Calculated properties

CsLiPuO3 in P21/m by r2SCAN shifted to the HSE06 gap -> refractive index at 589 nm for light polarized at 32° to a 1.78, refractive index (589 nm, 53° from c) 2.02, refractive index at 589 nm for light polarized along b 2.06